{"formula": "tetragonal Sn7Rh5", "sg": "I4mm, No. 107", "xc": "r²SCAN", "density of states within about 0.4 eV of the Fermi level [states/eV per atom]": 0.391}
{"formula": "tetragonal Al15Ti16Ge", "sg": "I4/mmm, No. 139", "xc": "HSE", "density of states within about 0.4 eV of the Fermi level [states/eV per atom]": 0.559}
{"formula": "NbFeB4", "sg": "P6/mmm", "case": "neutral Nb vacancy, 24-atom cell", "xc": "DFT-LDA", "density of states within about 0.4 eV of the Fermi level [states/eV per atom]": 0.555}
{"formula": "orthorhombic Ir7Co5", "sg": "Cmmm, No. 65", "xc": "r²SCAN", "density of states within about 0.4 eV of the Fermi level [states/eV per atom]": 1.114, "spin polarisation near the Fermi level [%]": -17.40, "shear modulus (Hill average) [GPa]": 120.6, "Young's modulus (Hill average) [GPa]": 316.8, "largest spin moment on one atom [μB]": 1.966, "Poisson's ratio (Hill average)": 0.314}
{"formula": "Zr4MoIr3", "sg": "I4/mmm", "xc": "vdW-DF2", "density of states within about 0.4 eV of the Fermi level [states/eV per atom]": 0.528}
{"formula": "tetragonal Hf5Te4", "sg": "I4/m, No. 87", "case": "In-for-Hf substitution (13-fold site), 1/15 substitution", "xc": "r2SCAN+SOC", "density of states within about 0.4 eV of the Fermi level [states/eV per atom]": 0.520}
{"formula": "tetragonal GaIn2Zr", "sg": "P4/mmm, No. 123", "case": "neutral In antisite on the Ga site, 32-atom supercell", "xc": "HSE", "density of states within about 0.4 eV of the Fermi level [states/eV per atom]": 0.346}
{"formula": "monoclinic Cu12Ca", "sg": "C2/m, No. 12", "case": "neutral Cu vacancy defect (site 3 of 3), 26-atom supercell", "xc": "SOGGA", "density of states within about 0.4 eV of the Fermi level [states/eV per atom]": 0.327}
{"formula": "orthorhombic Nb2TiGe6", "sg": "C222, No. 21", "xc": "DFT-LDA", "density of states within about 0.4 eV of the Fermi level [states/eV per atom]": 0.337}
{"formula": "β-W", "case": "Ir at a substitutional site (12-fold site), 1/32 substitution", "xc": "GGA-PBEsol", "density of states within about 0.4 eV of the Fermi level [states/eV per atom]": 0.498}
{"formula": "rhombohedral MoV3O6", "sg": "R3, No. 146", "case": "N-for-O substitution (site 2 of 2), 1/24 substitution", "xc": "GGA-PBEsol", "remark": "doubtful: the cell isn't fully relaxed", "density of states within about 0.4 eV of the Fermi level [states/eV per atom]": 0.500, "spin polarisation near the Fermi level [%]": 19.73, "net spin moment of the cell [μB]": 11.65, "largest spin moment on one atom [μB]": 1.034}
{"formula": "cubic ZnRhRuV", "sg": "F-43m, No. 216", "case": "Mo-for-vanadium substitution, 1/8 substitution", "xc": "r²SCAN", "density of states within about 0.4 eV of the Fermi level [states/eV per atom]": 0.694}
{"formula": "rhombohedral Cu2NiMg4", "sg": "R-3m, No. 166", "case": "neutral Mg antisite on the Ni site, 28-atom supercell", "xc": "AM05", "density of states within about 0.4 eV of the Fermi level [states/eV per atom]": 0.364}
{"formula": "hexagonal Au3Pt", "sg": "P-6m2, No. 187", "case": "Ag-for-Pt substitution, 1/9 substitution", "xc": "DFT-LDA", "remark": "doubtful", "density of states within about 0.4 eV of the Fermi level [states/eV per atom]": 0.437}
{"formula": "Sc2RuBi", "sg": "P4/mmm", "case": "Mn substituting for Sc, 1 in 16", "xc": "r²SCAN", "density of states within about 0.4 eV of the Fermi level [states/eV per atom]": 0.329, "spin polarisation near the Fermi level [%]": 2.60, "net spin moment of the cell [μB]": 4.771, "largest spin moment on one atom [μB]": 4.243}
{"formula": "hexagonal Ni12Gd2As7", "sg": "P-6, No. 174", "case": "La-for-Gd substitution (18-fold site), 1/4 substitution", "xc": "r²SCAN", "density of states within about 0.4 eV of the Fermi level [states/eV per atom]": 0.572, "spin polarisation near the Fermi level [%]": -2.62, "net spin moment of the cell [μB]": 21.47, "largest spin moment on one atom [μB]": 7.111}
{"formula": "tetragonal InIr2Zr", "sg": "P4/mmm, No. 123", "case": "Hf-for-Zr substitution, 1/8 substitution", "xc": "r²SCAN", "density of states within about 0.4 eV of the Fermi level [states/eV per atom]": 0.335}
{"formula": "orthorhombic Sn4IrRuCa2", "sg": "Amm2, No. 38", "case": "Ag-for-Ir substitution, 1/4 substitution", "xc": "GGA-PBEsol", "density of states within about 0.4 eV of the Fermi level [states/eV per atom]": 0.455}
{"formula": "tetragonal In2PdRh", "sg": "P4/mmm, No. 123", "case": "Sn-for-In substitution, 1/16 substitution", "xc": "LAK", "density of states within about 0.4 eV of the Fermi level [states/eV per atom]": 0.417}
{"formula": "triclinic Ag3MgBa3", "sg": "P-1, No. 2", "case": "neutral Ba vacancy defect (7-fold site), 28-atom supercell", "xc": "r²SCAN", "density of states within about 0.4 eV of the Fermi level [states/eV per atom]": 0.665}
{"formula": "orthorhombic Au3Pd", "sg": "Pmm2, No. 25", "case": "neutral Pd antisite on the Au site (site 2 of 3), 32-atom supercell", "xc": "HSE", "density of states within about 0.4 eV of the Fermi level [states/eV per atom]": 0.260}
{"formula": "orthorhombic CuSrO2", "sg": "Cmcm, No. 63", "case": "Nb-for-Cu substitution, 1/8 substitution", "xc": "HSE", "density of states within about 0.4 eV of the Fermi level [states/eV per atom]": 0.099}
{"formula": "trigonal ordered Ga3.5Al0.5N3P", "sg": "P3m1, No. 156", "xc": "optB88-vdW", "density of states within about 0.4 eV of the Fermi level [states/eV per atom]": 0.053}
{"formula": "trigonal Pt2Ge", "sg": "P31m, No. 157", "xc": "rev-vdW-DF2", "density of states within about 0.4 eV of the Fermi level [states/eV per atom]": 0.222}
{"formula": "hexagonal Ga3Ti10As3", "sg": "P-62m, No. 189", "case": "neutral Ga antisite on the Ti site (next to 3 As, 3 Ga and 2 Ti), 48-atom supercell", "xc": "r²SCAN", "density of states within about 0.4 eV of the Fermi level [states/eV per atom]": 0.701}
{"formula": "orthorhombic AgRuO3", "sg": "Pmmm, No. 47", "case": "neutral O vacancy defect (2-fold site), 30-atom supercell", "xc": "HSE", "density of states within about 0.4 eV of the Fermi level [states/eV per atom]": 0.303}
{"formula": "hexagonal Ir3HfB4", "sg": "P6_3/m, No. 176", "xc": "r2SCAN+D3(BJ)", "density of states within about 0.4 eV of the Fermi level [states/eV per atom]": 0.245}
{"formula": "monoclinic CuAg2Au5", "sg": "C2/m, No. 12", "case": "neutral Cu vacancy defect, 32-atom supercell", "xc": "HISS", "density of states within about 0.4 eV of the Fermi level [states/eV per atom]": 0.226}
{"formula": "Ti5VC3", "sg": "Cmmm", "case": "W substituting for V, 1 in 4", "xc": "r2SCAN+SOC", "density of states within about 0.4 eV of the Fermi level [states/eV per atom]": 0.580}
{"formula": "tetragonal Ga3AuNi4", "sg": "P4/mmm, No. 123", "xc": "r2SCAN+rVV10", "density of states within about 0.4 eV of the Fermi level [states/eV per atom]": 0.481}
{"formula": "monoclinic Si6C5Ge", "sg": "Pm, No. 6", "xc": "r2SCAN+SOC", "density of states within about 0.4 eV of the Fermi level [states/eV per atom]": 0.080}
{"formula": "tetragonal Pt2RhTi3", "sg": "P4/mmm, No. 123", "xc": "r²SCAN", "density of states within about 0.4 eV of the Fermi level [states/eV per atom]": 1.002, "shear modulus (Hill average) [GPa]": 69.41, "Young's modulus (Hill average) [GPa]": 187.5, "elastic constant C11 [GPa]": 302.1, "elastic constant C12 [GPa]": 146.1, "elastic constant C13 [GPa]": 163.2}